formula	case	method	remark	E_CBM - E(+1/0) [eV]	E_CBM - E(0/-1) [eV]	E(+1/-1) - E_VBM [eV]	E(+1/0) - E_VBM [eV]	E(0/-1) - E_VBM [eV]
nitrogen incorporated in place of oxygen in a low-density amorphous InGaZnO4 network (mass density 4.75 g/cm³)	original O-site coordination: 1 Ga + 2 In at 1.81, 2.05 and 2.21 Å, respectively	HSE06 (relaxed in HSE06)	a learned potential made the glass; not checked against measurements, and a related check on crystals missed; one site in one model; may include the glass's own relaxation	1.63	0.92	1.54	1.19	1.89